First-principles data

Within r²SCAN, Ba on Ge's site in diamond-cubic Ge [Fd-3m] is found to have a minimum Ba–Ge interatomic distance in charge state 0 of 2.87 Å, a Ba dopant offset from the lattice site at q = 0 of 1.37 Å, a minimum Ba–Ge interatomic distance in charge state -1 of 3.11 Å, a Ba dopant offset from the lattice site at q = -1 of 1.35 Å, a minimum Ba–Ge interatomic distance in charge state -2 of 3.11 Å and a Ba dopant offset from the lattice site at q = -2 of 1.35 Å.